First-principles data

amorphous In-Ga-Zn oxide (In:Ga:Zn = 1:4:1), hydroxyl's O at interstitial H (charge -1; with two electrons trapped on metals) | r2SCAN (remark: such values missed their lab check; a learned potential made the glass; some sites may ionize in a larger cell; some sites aren't minima in HSE06; most sites include a lasting rearrangement of the glass; most sites are probably less stable than at charge +1) | site-averaged magnitude of C_Q for ¹⁷O coordinated to 1 In and 2 Ga (4 sites) 5.38 MHz | average absolute quadrupolar coupling constant C_Q of O-17, 4 sites bonded to 1 In, 1 Ga and 1 Zn 5.69 MHz
a-In-Ga-O (cation ratio In:Ga = 1:5), O atom (of those within 4 Å) whose 1s level changes most at an O vacancy (charge 0) | HSE06 on r2SCAN geometries (remark: such values missed their lab check; a learned potential made the glass; some sites include a lasting rearrangement of the glass) | site-averaged magnitude of C_Q for ¹⁷O coordinated to 1 In and 2 Ga (11 sites) 5.05 MHz
underdense amorphous InGaZnO4 of density 4.75 g/cm³, O atom (of those within 4 Å) whose 1s level changes most at an O vacancy (charge 0) | r2SCAN (remark: such values missed their lab check; a learned potential made the glass; some sites aren't minima in HSE06; some sites include a lasting rearrangement of the glass) | average absolute ¹⁷O quadrupole coupling constant C_Q for 32 sites 4.60 MHz | smallest absolute ¹⁷O NQCC (C_Q) of 32 oxygen sites 2.64 MHz | ¹⁷O NMR quadrupolar coupling magnitude abs(C_Q), highest of 32 sites 6.23 MHz | 1σ width of the distribution of oxygen-17 quadrupolar coupling (C_Q) magnitudes over 32 sites 0.97 MHz
amorphous mixed oxide of indium, gallium and zinc in the atomic proportions 5:1:6, O atom (of those within 4 Å) whose 1s level changes most at an O vacancy (charge 0) | r2SCAN (remark: such values missed their lab check; a learned potential made the glass; some sites may ionize in a larger cell; some sites include a lasting rearrangement of the glass) | site-averaged magnitude of C_Q for ¹⁷O coordinated to 1 In and 3 Zn (5 sites) 2.70 MHz
amorphous In-Ga-Zn oxide (In:Ga:Zn = 1:3:6), O atom (of those within 4 Å) whose 1s level changes most at an O vacancy holding one H (charge -1; with two electrons trapped on metals) | r2SCAN (remark: such values missed their lab check; a learned potential made the glass; some sites may ionize in a larger cell; some sites aren't minima in HSE06; some sites include a lasting rearrangement of the glass; most sites are probably less stable than at charge +1) | site-averaged magnitude of C_Q for ¹⁷O coordinated to 1 Ga and 3 Zn (3 sites) 1.78 MHz | average absolute quadrupolar coupling constant C_Q of O-17, 3 sites bonded to 1 In, 1 Ga and 2 Zn 2.60 MHz | magnitude of the ¹⁷O quadrupole coupling constant C_Q (e²qQ/h), mean of 5 sites bonded to 4 Zn 2.68 MHz
amorphous In-Ga-Zn oxide (In:Ga:Zn = 4:1:1), O atom (of those within 4 Å) whose 1s level changes most at an O vacancy holding one H (charge -1; with two electrons trapped on metals) | LAK on r2SCAN geometries (remark: such values missed their lab check; a learned potential made the glass; most sites may ionize in a larger cell; some sites aren't minima in HSE06; some sites include a lasting rearrangement of the glass; most sites are probably less stable than at charge +1) | site-averaged magnitude of C_Q for ¹⁷O coordinated to 3 In and 1 Ga (5 sites) 2.50 MHz | magnitude of the ¹⁷O quadrupole coupling constant C_Q (e²qQ/h), mean of 3 sites bonded to 4 In 2.15 MHz
a-Ga-Zn-O (cation ratio Ga:Zn = 2:1), hydroxyl's O at interstitial H (charge -1; with two electrons trapped on metals) | HSE06 on r2SCAN geometries (remark: such values missed their lab check; a learned potential made the glass; some sites may ionize in a larger cell; some sites aren't minima in HSE06; most sites include a lasting rearrangement of the glass) | site-averaged magnitude of C_Q for ¹⁷O coordinated to 1 Ga and 2 Zn (10 sites) 5.21 MHz
amorphous Ga2O3, O atom (of those within 4 Å) whose 1s level changes most at interstitial H (charge -1) | LAK on r2SCAN geometries (remark: such values missed their lab check; a learned potential made the glass; some sites aren't minima in HSE06; some sites include a lasting rearrangement of the glass; most sites probably have a lower form) | average absolute ¹⁷O quadrupole coupling constant C_Q for 33 sites 4.41 MHz | smallest absolute ¹⁷O NQCC (C_Q) of 33 oxygen sites 2.02 MHz | ¹⁷O NMR quadrupolar coupling magnitude abs(C_Q), highest of 33 sites 6.10 MHz | 1σ width of the distribution of oxygen-17 quadrupolar coupling (C_Q) magnitudes over 33 sites 0.99 MHz
amorphous In-Zn oxide (In:Zn = 5:1), hydroxyl's O at interstitial H (charge -1; with two electrons trapped on metals) | r2SCAN (remark: such values missed their lab check; a learned potential made the glass; most sites may ionize in a larger cell; some sites aren't minima in HSE06; most sites include a lasting rearrangement of the glass; most sites are probably less stable than at charge +1) | site-averaged magnitude of C_Q for ¹⁷O coordinated to 1 In and 1 Zn (4 sites) 5.79 MHz
amorphous In-Ga oxide (In:Ga = 1:1), hydroxyl's O at interstitial H (charge -1; with two electrons trapped on metals) | r2SCAN (remark: such values missed their lab check; a learned potential made the glass; some sites may ionize in a larger cell; some sites aren't minima in HSE06; most sites include a lasting rearrangement of the glass; most sites are probably less stable than at charge +1) | average absolute ¹⁷O quadrupole coupling constant C_Q for 32 sites 5.34 MHz | smallest absolute ¹⁷O NQCC (C_Q) of 32 oxygen sites 3.15 MHz | ¹⁷O NMR quadrupolar coupling magnitude abs(C_Q), highest of 32 sites 6.90 MHz | 1σ width of the distribution of oxygen-17 quadrupolar coupling (C_Q) magnitudes over 32 sites 1.03 MHz | magnitude of the ¹⁷O quadrupole coupling constant C_Q (e²qQ/h), mean of 3 sites bonded to 2 Ga 6.07 MHz | site-averaged magnitude of C_Q for ¹⁷O coordinated to 2 In and 1 Ga (9 sites) 5.25 MHz
a-In-Ga-O (cation ratio In:Ga = 2:1), O atom (of those within 4 Å) whose 1s level changes most at an O vacancy (charge 0) | LAK on r2SCAN geometries (remark: such values missed their lab check; a learned potential made the glass; some sites may ionize in a larger cell; some sites aren't minima in HSE06; some sites include a lasting rearrangement of the glass) | site-averaged magnitude of C_Q for ¹⁷O coordinated to 3 In and 1 Ga (8 sites) 2.58 MHz | magnitude of the ¹⁷O quadrupole coupling constant C_Q (e²qQ/h), mean of 3 sites bonded to 4 In 3.03 MHz | site-averaged magnitude of C_Q for ¹⁷O coordinated to 1 In and 2 Ga (5 sites) 4.05 MHz
a-In-Zn-O (cation ratio In:Zn = 1:2), O atom (of those within 4 Å) whose 1s level changes most at an O vacancy (charge 0) | LAK on r2SCAN geometries (remark: such values missed their lab check; a learned potential made the glass; some sites may ionize in a larger cell; some sites aren't minima in HSE06; some sites include a lasting rearrangement of the glass) | site-averaged magnitude of C_Q for ¹⁷O coordinated to 1 In and 3 Zn (9 sites) 1.85 MHz
amorphous mixed oxide of indium, gallium and zinc in the atomic proportions 1:2:1, hydroxyl's O at interstitial H (charge +1) | LAK on r2SCAN geometries (remark: such values missed their lab check; a learned potential made the glass; some sites include a lasting rearrangement of the glass) | site-averaged magnitude of C_Q for ¹⁷O coordinated to 2 In and 1 Zn (3 sites) 6.30 MHz | site-averaged magnitude of C_Q for ¹⁷O coordinated to 1 In and 1 Ga (5 sites) 5.71 MHz | average absolute quadrupolar coupling constant C_Q of O-17, 3 sites bonded to 1 In, 1 Ga and 1 Zn 5.51 MHz